With DFT-r2SCAN, we obtain for Y3Pd7Au2 (Cmmm) a crystal density of 11.08 g/cm³, a ΔE vs. competing phases of 9 meV atom⁻¹, an energy of cohesion of 4.88 eV atom⁻¹ and a N(EF) of 0.14 per eV per atom.

With DFT-r2SCAN, we obtain for Li2NiCuH6 (Fm-3m, #225) a crystal density of 3.34 g/cm³, a ΔE vs. competing phases of 29 meV atom⁻¹, an energy of cohesion of 2.78 eV atom⁻¹ and a N(EF) of 0.14 per eV per atom.

With DFT-r2SCAN, we obtain for ordered Mg0.75Zn0.25O2 (R-3, #148) a crystal density of 3.89 g/cm³, a ΔE vs. competing phases of 144 meV atom⁻¹ and an energy of cohesion of 4.07 eV atom⁻¹.

With DFT-r2SCAN, we obtain for AlSI (P213, #198) a crystal density of 3.15 g/cm³, a ΔE vs. competing phases of 69 meV atom⁻¹ and an energy of cohesion of 3.59 eV atom⁻¹.

In the lab, Fe2O3 (hematite, R-3c) shows a density of 5.2 g/cm³ (298 K). Calculations on iron sesquioxide (Fe2O3) (Imm2, #44) with r2SCAN+U yield a crystal density of 3.27 g/cm³ and a ΔE vs. competing phases of 160 meV atom⁻¹.

Calculations on Hf2VB6 (P6/mmm, #191) with r2SCAN+rVV10 yield a crystal density of 9.56 g/cm³, a ΔE vs. competing phases of 34 meV atom⁻¹, an energy of cohesion of 7.19 eV atom⁻¹ and a N(EF) of 0.25 per eV per atom.

With DFT-r2SCAN, we obtain for ZrSnO4 (Pmmm, #47) a crystal density of 6.06 g/cm³, a ΔE vs. competing phases of 40 meV atom⁻¹ and an energy of cohesion of 6.15 eV atom⁻¹.

Calculations on barium zirconium trisulfide (BaZrS3) (P63/mmc, #194) with r2SCAN+U yield a crystal density of 4.17 g/cm³ and a ΔE vs. competing phases of 44 meV atom⁻¹.

Calculations on Cu2CdSiSeS3 (Cm, #8) with r2SCAN+rVV10 yield a crystal density of 4.69 g/cm³, a ΔE vs. competing phases of 12 meV atom⁻¹ and an energy of cohesion of 3.87 eV atom⁻¹.

Calculations on MgTa2O4 (Pbcn, #60) with DFT-r2SCAN yield a crystal density of 9.62 g/cm³ and an energy of cohesion of 6.86 eV atom⁻¹.

Calculations on In7Ge2P7 (R3m, #160) with r2SCAN+rVV10 yield a crystal density of 4.80 g/cm³, a ΔE vs. competing phases of 63 meV atom⁻¹ and an energy of cohesion of 3.46 eV atom⁻¹.

With DFT-r2SCAN, we obtain for Ni3Ga3Si4 (Im-3m, #229) a crystal density of 6.12 g/cm³, a ΔE vs. competing phases of 84 meV atom⁻¹, an energy of cohesion of 4.37 eV atom⁻¹ and a N(EF) of 0.16 per eV per atom.

In experiments on CsAu (CsCl type, Pm-3m), the density is 7.065 g/cm³. With DFT-r2SCAN, we obtain for CsAu (Fm-3m) a crystal density of 5.69 g/cm³, a ΔE vs. competing phases of 64 meV atom⁻¹ and an energy of cohesion of 2.35 eV atom⁻¹.

Calculations on Ba3Pd2S (Cmmm, #65) with DFT-PBEsol yield a crystal density of 5.93 g/cm³, a ΔE vs. competing phases of 61 meV atom⁻¹ and a N(EF) of 0.22 per eV per atom.

Calculations on Sr5Ca4MgTe10 (P-1, #2) with DFT-r2SCAN yield a crystal density of 4.59 g/cm³, a ΔE vs. competing phases of 27 meV atom⁻¹ and an energy of cohesion of 3.96 eV atom⁻¹.

Calculations on Pd9Zn10 (Immm, #71) with DFT-r2SCAN yield a crystal density of 10.12 g/cm³, a ΔE vs. competing phases of 7 meV atom⁻¹, an energy of cohesion of 3.28 eV atom⁻¹ and a N(EF) of 0.22 per eV per atom.